DFT results

Q: What does r²SCAN+U give for Tm3CS2 (#71)?
A: The E(trivalent) − E(divalent) is -1.82 eV per ion and the volume contraction on going from the divalent to the trivalent state is 15.3 %.